Calculated properties

## In3GaAl8As12 (Cm)
DFT-r2SCAN results
formation energy per atom: -0.55 eV per atom